Computed values

## trigonal SrCaN in P3m1, no. 156
vdW-DF-cx results
cell volume per atom: 25.8 Å3/atom

## cubic Mg₃As₂ in Ia3̄, no. 206
a learned potential, on slabs that it relaxed and DFT didn't results
Wulff-averaged surface energy from slabs optimized by a machine learning interatomic potential without DFT relaxation: 0.67 J/m²
fractional contribution of the dominant facet family to the Wulff surface area, using MLFF-relaxed rather than DFT-relaxed slabs: 98 %
Wulff shape flatness (MLIP-relaxed slabs, no DFT relaxation): 1
equilibrium morphology elongation (slabs optimised with an ML potential, not with DFT): 1
Wulff shape sphericity (MLIP-relaxed slabs, no DFT relaxation): 0.86

## orthorhombic Y₆Co₂Zn in Immm, no. 71
r²SCAN results
density ρ: 5.32 g/cm3
ΔE vs. competing phases: 20 meV atom⁻¹
cohesive energy (E_coh): 4.08 eV/atom
D(EF): 0.78 per eV per atom

## trigonal TiOs₃Si₂ in P3̄m1, no. 164
r²SCAN results
cell volume per atom: 13.2 Å3/atom

## CsLa2CuSe4 in Cmcm
HSE06 results
calculated minimum direct band gap: 1.85 eV

## W7MoSe16 in P-6m2
r2SCAN+rVV10 results
modulus of rigidity: 38 GPa
modulus of elasticity: 91 GPa

## rhombohedral AgAu₆Sc₇O₁₄(123̄2) slab in R3̄, no. 148
r²SCAN results
γ_surf: 0.82 J/m²

## orthorhombic WRh in Pmma, no. 51
r²SCAN results
ΔEf: -0.14 eV/atom

## Zn2InGaAs2Te2 in Pm
r2SCAN+rVV10 results
ΔEf: -0.44 eV/atom

## hexagonal Mn₃GeAs₂ in P6₃/mmc, no. 194
r²SCAN results
ΔEf: -0.34 eV/atom

## tetragonal NiCu₂Au₁₃ in I4/mmm, no. 139
r²SCAN results
modulus of rigidity: 25 GPa
modulus of elasticity: 71 GPa

## orthorhombic MgAl₂Te₄ in Pna2₁, no. 33
r2SCAN+rVV10 results
cell volume per atom: 32.4 Å3/atom